Simulation summary

At the r2SCAN+rVV10 level, tetragonal Zn6O5F2 [I-4m2] (remark: no self-trapped carrier was found) shows an E_ST(h⁺) of 0.00 eV.
At the r2SCAN+rVV10 level, monoclinic Si4B6O17 [C2] shows a total magnetic moment per atom of 0.00 μ_B/atom.
According to r²SCAN, a (210)-oriented tetragonal Hf2VSi2 surface [P4/mbm] has a surface energy per unit area of 2.36 J/m².
According to r²SCAN, orthorhombic RhPd3Si2 [Pmc21] has a ΔH_f of -0.73 eV atom⁻¹.
At the r²SCAN level, a (101)-oriented triclinic GdBi15O16(SO3)8 surface [P1] shows a surface energy per unit area of 0.41 J/m².
At the r2SCAN+rVV10 level, a neutral Ag monovacancy in monoclinic Ag2HgGeSe2S2 [C2] (Ag-rich) shows a defect formation enthalpy ΔH_f of 0.55 eV.
According to r2SCAN+rVV10, monoclinic Y7Ge6Se20 [P2/m] has a total magnetic moment per atom of 0.00 μ_B/atom.
According to r²SCAN, the (112) surface of Ba5Pt2Ga2O5 [P4/nmm] has a work function Φ of 1.91 eV.
At the r²SCAN level, orthorhombic Pt5Cu2Si [Pbam] shows a total magnetic moment per atom of 0.00 μ_B/atom.
According to r2SCAN+rVV10, monoclinic CsK3Si2As4 [Cm] has a compression modulus of 23 GPa.
At the r2SCAN+rVV10, against HSE06's band edges level, Ge on As's site in Ga4AsPS3 [Pca21] shows an acceptor transition level of the dopant relative to the valence-band maximum of 0.61 eV and a deepest defect level measured from the nearest band edge of 0.61 eV.
According to r²SCAN, Sc2Hf5Nb3C10 [R-3m] has a signed distance to the hull of all other phases (positive above) of 3 meV per atom.
At the r²SCAN level, rhombohedral NiCu2Al3 [R-3m] shows a D_calc of 5.66 g/cm³, a signed distance to the hull of all other phases (positive above) of 25 meV per atom, a cohesion energy of 4.26 eV atom⁻¹ and a total density of states (TDOS) at E_F of 0.21 per eV per atom.
According to r²SCAN, a (111)-oriented cubic LiRuGaSn surface [F-43m] (remark: on the second side of (111), next to Ru) has a r2SCAN dissociative adsorption energy of H2 (adjacent fragments) of -0.75 eV.
According to r2SCAN+rVV10, hexagonal InTaO2 [P63/mmc] has a total magnetic moment per atom of 0.00 μ_B/atom.
According to DD-r2SCANH with spin-orbit coupling, rhombohedral LiZnSnSbO6 [R3] has a smallest vertical gap relative to the band gap E_g, both from DD-r2SCANH of 0.09 eV.
According to r2SCAN+D4, rhombohedral Pr7O8Te2 [R-3m] has a ΔH_f of -3.15 eV atom⁻¹.
At the r²SCAN level, a (01-12)-oriented trigonal Lu2C surface [P-3m1] shows a work function Φ of 3.00 eV.
According to r²SCAN, a (10-11)-oriented rhombohedral Ac2B15 surface [R-3m] has a surface energy per unit area of 2.01 J/m².
According to r²SCAN, a (0001)-oriented rhombohedral TiTaP2 surface [R-3m] has a surface energy per unit area of 0.88 J/m².
At the r²SCAN level, trigonal Sc3TiC2 [P-3m1] shows a shear modulus G of 55 GPa and a Young modulus of 138 GPa.
At the r²SCAN level, monoclinic TlTa2S4 [P21/m] shows a total magnetic moment per atom of 0.00 μ_B/atom.
According to r²SCAN, Sc6V26C27 [Pm-3m] (remark: the magnetic order is undecided) has a total magnetic moment per atom of 0.01 μ_B/atom.
At the r2SCAN+rVV10 level, LaPr2AlN4 [Ima2] shows a D_calc of 6.34 g/cm³ and a signed distance to the hull of all other phases (positive above) of 134 meV per atom.